r2SCAN gives AlN (P6_3mc) (wurtzite phase, (11-20) biaxial tension, equal in-plane strains, zero stress normal to the plane) an Al-N bond length (most elongated bond) under a biaxial strain of 10% of 2.046 Å, an Al-N bond length (most elongated bond) under a biaxial strain of 12% of 2.091 Å, an Al-N bond length (most elongated bond) under a biaxial strain of 14% of 2.143 Å, an Al-N bond length (most elongated bond) under a biaxial strain of 16% of 2.222 Å, an Al-N bond length (most elongated bond) under a biaxial strain of 18% of 2.281 Å and an Al-N bond length (most elongated bond) under a biaxial strain of 20% of 3.380 Å.